rVV10 gives RhCuAl₂(110) surface (P4/mmm) (t_film = 8.4 Å) a work function Φ of 4.82 eV.